* wurtzite gallium nitride (P6₃mc), complex formed by In incorporated on the Ga sublattice and Mn incorporated on the Ga sublattice, charge -1, spin 5/2, about Cs symmetry, nucleus: Ga with 4 N at 1.90 to 1.96 Å, 3.16 Å from the atom with the most spin, mean of 2 alike: HSE (remark: the isotropic part lacks core polarization) A_iso(⁶⁹Ga) 7.99 MHz, dipolar hyperfine coupling T(⁶⁹Ga) (A∥ = A_iso + 2T) 0.56 MHz